Simulation summary

With PBEsol+D3(BJ)+U+SOC, we obtain for the (11-20) surface of NaGdSe2 (R-3m) (4.1 Å film) (remark: doubtful: it includes the strain energy of another functional's geometry) a γ_surf of 0.87 J/m^2.
With PET-OMat-S (machine-learned potential), we obtain for the (010) surface of Ba2SrSn2Sb4 (C2/m) (10.7 Å film) a γ_surf of 0.36 J/m^2.
With DFT-PBEsol, we obtain for Cs2PbCl2Br2(100) (I4/mmm) (t_film = 5.6 Å) a γ_surf of 0.10 J/m^2.
With DFT-HSE06, we obtain for the (101) face of Nb-Al-Sn compound Nb5AlSn2 (I4/mcm) (t_film = 6.9 Å) (remark: doubtful: it includes the strain energy of another functional's geometry) a γ_surf of 2.07 J/m^2.
Calculations on the (100) surface of HfPd2Cu (I4/mmm) (3.9 Å film) with r2SCAN+SOC (remark: doubtful: it includes the strain energy of another functional's geometry) yield a γ_surf of 2.08 J/m^2.
With DFT-PBEsol, we obtain for the (010) face of Ta-Mo compound Ta5Mo3 (C2/m) (t_film = 6.4 Å) a γ_surf of 3.52 J/m^2.
Calculations on the (10-10) face of titanium iron phosphide (TiFeP) (P-62m) (t_film = 15.3 Å) with DFT-PBEsol yield a γ_surf of 2.93 J/m^2.
Calculations on the (110) surface of Co2PtAl3 (P4/mmm) (7.9 Å film) with DFT-HSE06 (remark: doubtful: it includes the strain energy of another functional's geometry) yield a γ_surf of 1.38 J/m^2.
With vdW-DF3-opt1, we obtain for the (110) surface of LiTlSe2 (I-42d) (10.5 Å film) (remark: doubtful: it includes the strain energy of another functional's geometry) a γ_surf of 0.45 J/m^2.
Calculations on the (100) face of Ag-Cu compound Ag4Cu3 (I4mm) (t_film = 5.6 Å) with DFT-r2SCAN (remark: doubtful: the cells may differ in a second way, such as a distortion that only some of them made, so their differences needn't come from the stated change) yield a γ_surf of 1.17 J/m^2.
Calculations on the (100) face of Ta-Pd compound Ta8Pd (I4/mmm) (t_film = 9.6 Å) with EAM (force field) yield a γ_surf of 2.54 J/m^2.
Calculations on the (11-20) surface of CsHgInCl6 (P312) (13.5 Å film) with r2SCAN+D3(BJ)+SOC (remark: doubtful: it includes the strain energy of another functional's geometry) yield a γ_surf of 0.18 J/m^2.